non-crystalline ZnSnO3, reaction Sn-O + HF → Sn-F + H-O of one molecule with one Sn-O bond, reacting Sn–O bond of 2.05 Å, one selected for a low-lying TS, attacked Sn 6-fold coordinated by O, leaving O with 3 Sn neighbours at 109° and 144° to the bond, molecule not yet present / r2SCAN+rVV10 (remark: a learned potential made the glass) / atoms-in-molecules (AIM) charge on the Sn undergoing attack: 2.55 e / q_Bader(leaving O): -1.30 e